First-principles data

| crystal | symmetry | method | remark | formation energy [eV/atom] |
|---|---|---|---|---|
| ordered AlI0.5Cl0.5Br2 | P1, no. 1 | r2SCAN+D3(BJ) | - | -1.43 |
| Sn2CSi5 | P-42m, no. 111 | HSE06 | - | 0.42 |
| AsSb3Se4Te2 | Pm, no. 6 | PET-OMat-S+D3(BJ) (machine-learned potential) | - | -0.16 |
| Fe3PbSb2 | P-6m2 | r2SCAN | - | 0.19 |
| HfZr2S2Se4 | P3m1, no. 156 | HSE06+D3(BJ) | - | -1.65 |
| Au2ZnSiTe4 | I-42m, no. 121 | OFR2 | - | -0.10 |
| Rb4TeSe | P4/mmm | r2SCAN | - | -1.23 |
| Mn3Ge4S3Se4 | R3m, no. 160 | r2SCAN | not the ground state | -0.47 |
| Zr3Sc3Ru2Pt4 | I4/mmm, no. 139 | LDA | - | -0.99 |
| CuV2Te4 | C2/m, no. 12 | r2SCAN+rVV10 | doubtful: it includes the strain energy of another functional's geometry | -0.41 |
| NbRh3Cd2 | P4/mmm, no. 123 | LAK | doubtful: it includes the strain energy of another functional's geometry | -0.30 |
| ordered GeTe0.25Se1.75 | P3m1, no. 156 | MACE-MPA-0 (machine-learned potential) | - | -0.12 |